Crystal	Space group	Theory	Result
Cl2I2Tc	#71	r²SCAN+rVV10	hole effective mass along the b axis 1.1 mₑ; hole mass along the a-axis 2.9 mₑ; m*h,∥c 3.0 mₑ
BiO6SbTe	#163	r²SCAN	mh (∥ ab) 1.6 mₑ; m*h,∥c 0.84 mₑ
Ba2YFeO5	P21/c	r²SCAN+U	hole effective mass along the b axis 13 mₑ; effective hole mass along a direction tilted 3° from the c axis 20 mₑ; hole effective mass at 3° from the normal to the bc plane 31 mₑ
CH3N5OZn	#57	r²SCAN+rVV10	m*h,∥c 2.1 mₑ; hole mass along the a-axis 6.6 mₑ; hole effective mass along the b axis 28 mₑ